formula	system	method	remark	result
rearranged NH2/NH-functionalized a-Si3N4 surface	one impact of a neutral 50 eV Ar atom, incident along the normal, on a line that passes 1.32 Å from N 3.1 Å below the top and 1.86 Å from N 2.8 Å below the top, slab at 0 K	r2SCAN molecular dynamics	one trajectory, not a mean; a learned potential made the glass	distance of closest approach between the projectile and any H atom 1.90 Å; distance of closest approach between the projectile and any N atom 1.74 Å; distance of closest approach between the projectile and any Si atom 1.41 Å; maximum recoil energy of any Si target atom 12.04 eV; maximum recoil energy of any N target atom 10.38 eV; maximum recoil energy of any H target atom 1.79 eV
Si(100)-(2×1), with one H on each dimer atom	one impact of a neutral 25 eV Kr atom, incident along the normal, on a line that passes 1.92 Å from Si 1.2 Å below the top and 0.14 Å from Si 2.5 Å below the top, slab at 0 K	r2SCAN molecular dynamics	one trajectory, not a mean	distance of closest approach between the projectile and any H atom 2.80 Å; distance of closest approach between the projectile and any Si atom 1.88 Å; maximum recoil energy of any Si target atom 8.28 eV; maximum recoil energy of any H target atom 0.05 eV